DFT results

[r2SCAN+rVV10] hydroxylated rutile SnO2(110), with 4.7 terminal OH and 4.7 bridging OH per nm², after replacing 7.0 OH per nm² by F, 1.29 nm² surface cell (remark: from a provisional projection; sensitive to the slab's thickness): mean ICOHP per F–Sn bond, added F with 1 Sn neighbours = -5.77 eV, average F–Sn ICOBI of added F atoms coordinated to 1 Sn = 0.56